Crystal & Space group & System & Method & Remark & E$_{b}$(solute–vacancy), with E$_{b}$ > 0 for attraction [eV] \\
\hline
ScAl & Pm$\bar{3}$m, cubic & tantalum diffusion by exchange with a vacancy, substitutional on the Sc site, paired with V_Sc & r²SCAN & not checked against measurements & 0.20 \\
Ta$_{2}$C & P$\bar{3}$m1, trigonal & gallium diffusion by exchange with a vacancy, substitutional on the Ta site, paired with V_Ta & optB86b-vdW on r2SCAN geometries & not checked against measurements & 0.75 \\
Nb$_{2}$N & P$\bar{3}$1m, trigonal & manganese diffusion by exchange with a vacancy, substitutional on the Nb site, paired with V_Nb & PBEsol on r2SCAN geometries & not checked against measurements & 0.31 \\
WC & P$\bar{6}$m2, hexagonal & rhenium diffusion by exchange with a vacancy, substitutional on the W site, paired with V_W & optB86b-vdW on r2SCAN geometries & not checked against measurements & 0.14 \\
NiSi & Pnma, orthorhombic & iridium diffusion by exchange with a vacancy, Ni-substitutional, in a pair with V_Ni, axes chosen so that c > a > b & PBEsol on r2SCAN geometries & not checked against measurements & 0.11 \\
NiSi$_{2}$ & Fm$\bar{3}$m, cubic & silver diffusion by exchange with a vacancy, substitutional on the Si site, paired with V_Si & optB86b-vdW on r2SCAN geometries & not checked against measurements & -0.27 \\
TaSi$_{2}$ & P6$_{2}$22, hexagonal & rhenium diffusion by exchange with a vacancy, substitutional on the Ta site, paired with V_Ta & r²SCAN & not checked against measurements & 0.37 \\
NbAl3 & I4/mmm & Au migration by the vacancy mechanism, on Al's site, paired with a vacancy of Al & r²SCAN & not checked against measurements & -0.15 \\
TiSi2 & Cmcm & Zn migration by the vacancy mechanism, on Si's site, paired with a vacancy of Si, axes a < c < b & RPBE on r2SCAN geometries & not checked against measurements & -0.12 \\
MoN & Pnma, orthorhombic & iron diffusion by exchange with a vacancy, Mo-site substitution plus Mo vacancy, b < c < a cell convention & RPBE on r2SCAN geometries & not checked against measurements; the perfect host can distort, which makes this less sure & 0.03 \\
MoP & P$\bar{6}$m2, hexagonal & yttrium diffusion by exchange with a vacancy, substitutional on the Mo site, paired with V_Mo & optB86b-vdW on r2SCAN geometries & not checked against measurements; a structure wasn't relaxed in its final electronic state & 0.21 \\
ZrSi2 & Cmcm & Os migration by the vacancy mechanism, on Zr's site, paired with a vacancy of Zr, axes c < a < b & optB86b-vdW on r2SCAN geometries & not checked against measurements & 0.01 \\
OsAl & Pm$\bar{3}$m, cubic & tantalum diffusion by exchange with a vacancy, substitutional on the Al site, paired with V_Al & RPBE on r2SCAN geometries & not checked against measurements; in the lowest pair an atom of Os has filled the Al vacancy and left its own site empty & 0.02 \\
PtAl$_{2}$ & Fm$\bar{3}$m, cubic & lithium diffusion by exchange with a vacancy, substitutional on the Al site, paired with V_Al & PBEsol on r2SCAN geometries & not checked against measurements & -0.01 \\
IrAl & Pm$\bar{3}$m, cubic & cobalt diffusion by exchange with a vacancy, substitutional on the Ir site, paired with V_Ir & optB86b-vdW on r2SCAN geometries & not checked against measurements; may not be converged with the cell's size & -0.13 \\
NbSi$_{2}$ & P6$_{2}$22, hexagonal & tantalum diffusion by exchange with a vacancy, substitutional on the Nb site, paired with V_Nb & PBEsol on r2SCAN geometries & not checked against measurements & 0.00 \\
IrO$_{2}$ & P4$_{2}$/mnm, tetragonal & zirconium diffusion by exchange with a vacancy, substitutional on the Ir site, paired with V_Ir & optB86b-vdW on r2SCAN geometries & not checked against measurements; a structure wasn't relaxed in its final electronic state & 0.25 \\
NbB$_{2}$ & P6/mmm, hexagonal & chromium diffusion by exchange with a vacancy, substitutional on the Nb site, paired with V_Nb & RPBE on r2SCAN geometries & not checked against measurements & -0.01 \\
RuTi & Pm$\bar{3}$m, cubic & potassium diffusion by exchange with a vacancy, substitutional on the Ti site, paired with V_Ti & optB86b-vdW on r2SCAN geometries & not checked against measurements; may not be converged with the cell's size & -0.01 \\
V$_{2}$AlC & P6$_{3}$/mmc, hexagonal & gallium diffusion by exchange with a vacancy, substitutional on the Al site, paired with V_Al & r²SCAN & not checked against measurements & 0.08 \\
TiC & Fm$\bar{3}$m, cubic & germanium diffusion by exchange with a vacancy, substitutional on the C site, paired with V_C & r²SCAN & not checked against measurements & 0.09 \\
AuAl$_{2}$ & Fm$\bar{3}$m, cubic & germanium diffusion by exchange with a vacancy, substitutional on the Al site, paired with V_Al & optB86b-vdW on r2SCAN geometries & not checked against measurements & 0.27 \\
TiSi & Pnma & Ir migration by the vacancy mechanism, on Ti's site, paired with a vacancy of Ti, axes b < c < a & r²SCAN & not checked against measurements & 0.60 \\
Ti$_{2}$CN & I4$_{1}$/amd, tetragonal & lithium diffusion by exchange with a vacancy, atomically ordered alloy, impurity substituting for titanium and paired with a vacant titanium site & PBEsol on r2SCAN geometries & not checked against measurements & -0.12 \\